Computed values

compound, system, functional, remark, E_rel of the initial state (ref. charge-neutral passivated site alone and free NH3) [eV], ΔE of the final state (reference: passivated site alone at q = 0 and free NH3) [eV]
Ga DB backed by three N atoms near the interface of SiO2 with the polar faces of GaN, "0.7 Å into the GaN from interface 1, the Ga face, (0001), of GaN against SiO2, total charge 0, reaction: among the atoms of Ga-H + NH3, a step that breaks Ga-H and N-H and forms Ga-N and H-H", r²SCAN+rVV10, one path at one site in one model; not checked against measurements, -1.84, -0.63